| Crystal | Space group | System | Theory | Remark | Highest-frequency Γ mode without LO–TO splitting [cm-1] |
|---|---|---|---|---|---|
| tetragonal strontium hafnate | - | (001) in-plane biaxial strain of +3% | r²SCAN | without LO-TO splitting | 821 |
| ZnSeO4 | I41/a | - | rVV10 | without LO-TO splitting | 758 |